Simulation summary

HSE06 on r2SCAN geometries gives a Ga atom (bonded to 4 O; 3.34 Å from the defect) at an O vacancy holding two H (charge 0; as two H on metals; the missing O was bonded to 1 Ga and 2 Zn; nearest metals Zn at 1.5 Å, Zn at 2.7 Å, Zn at 2.8 Å, Zn at 3.5 Å and Ga at 3.5 Å) in amorphous InGaZnO4 (remark: such values missed their lab check; a learned potential made the glass; the structure isn't a minimum in HSE06; includes a lasting rearrangement of the glass) a C_Q(⁷¹Ga) of 6.5 MHz.
RPBE//r2SCAN+rVV10 predicts that the etch step (*O)3Si(CF3) + HF(g) → (*O)3SiF + CHF3(g) (HF replacing CF3) on hydroxylated (101) face of α-cristobalite (SiO2) bearing 4.9 Q³ silanols per nm² (A_cell = 1.63 nm²) (remark: not checked against measurements) has an adsorption energy E_ads before reaction (negative = exothermic) of -0.40 eV, a net energy change from isolated reactants to isolated products of -1.96 eV, a ΔE (separated reactants → adsorbed products) of -1.89 eV and an E_des of the gaseous product of -0.06 eV.